First-principles data

* Rb2LiAlF6 in Fm-3m: PBE0 net spin moment 0.00 μB/atom
* NaAu2In in Fm-3m: r2SCAN net spin moment 0.00 μB/atom